* a-In-Ga-O (cation ratio In:Ga = 1:5), In atom (bonded to 6 O at 2.12 to 2.26 Å), quenched sample no. 7, free of defects: r²SCAN (remark: such values missed their lab check, which had only other elements; a learned potential made the glass) ¹¹⁵In C_Q -132 MHz, electric field gradient asymmetry parameter 0.39